DFT results

SCAN+rVV10 predicts that the (0001) face of Mo<sub>6</sub>V in R-3m, no. 166 (film 18.8 angstroms in thickness) has a DOS near E<sub>F</sub> (about ±0.2 eV) of 0.558 states/eV per atom.
PBEsol gives TbIrSi3 in I4mm a DOS near E<sub>F</sub> (about ±0.2 eV) of 1.603 states/eV per atom, a spin polarisation near the Fermi level of -83.61 % and a largest atomic spin magnetic moment of 5.809 μB.
r²SCAN+SOC predicts that IrB in P4/nmm, no. 129 has a DOS near E<sub>F</sub> (about ±0.2 eV) of 0.295 states/eV per atom and an average v<sub>F</sub> of 5.489 10⁵ m/s.
PBEsol predicts that the (11-20) face of ordered Zr<sub>0.5</sub>Ti<sub>0.5</sub>C in R-3m, no. 166 (film 9.5 angstroms in thickness) has a DOS near E<sub>F</sub> (about ±0.2 eV) of 0.364 states/eV per atom.
HSE06 gives the (100) face of SnSc<sub>3</sub>O in P4/mbm, no. 127 (film 12.3 angstroms in thickness) a DOS near E<sub>F</sub> (about ±0.2 eV) of 0.548 states/eV per atom.
r²SCAN+rVV10 gives the (110) face of Al<sub>2</sub>CuCoRu<sub>2</sub> in P4/mmm, no. 123 (film 8.2 angstroms in thickness) a DOS near E<sub>F</sub> (about ±0.2 eV) of 0.919 states/eV per atom.
BEEF-vdW gives BiY<sub>4</sub>Mg<sub>3</sub> in R-3m, no. 166 a DOS near E<sub>F</sub> (about ±0.2 eV) of 0.789 states/eV per atom.
r2SCAN gives the (0001) face of SnAg<sub>3</sub> in P6<sub>3</sub>/mmc, no. 194 (film 9.5 angstroms in thickness) a DOS near E<sub>F</sub> (about ±0.2 eV) of 0.251 states/eV per atom.
HSE06 predicts that the (110) face of Ga<sub>3</sub>PtRu<sub>2</sub> in P4/mmm, no. 123 (film 8.6 angstroms in thickness) has a DOS near E<sub>F</sub> (about ±0.2 eV) of 0.404 states/eV per atom.
PBEsol gives a (001)-cut slab of PtScMg (roughly 8 angstroms thick, using the ordered phase's crystallographic axes, outermost scandium atoms replaced by hafnium) a DOS near E<sub>F</sub> (about ±0.2 eV) of 0.813 states/eV per atom.
HSE06 gives the (11-20) face of Al<sub>3</sub>Cu<sub>2</sub>Rh in P-3m1, no. 164 (film 6.3 angstroms in thickness) a DOS near E<sub>F</sub> (about ±0.2 eV) of 0.311 states/eV per atom.
PBEsol predicts that the (100) surface of Nb3Al2 in P4/mbm (7.0 Å film) has a DOS near E<sub>F</sub> (about ±0.2 eV) of 0.941 states/eV per atom.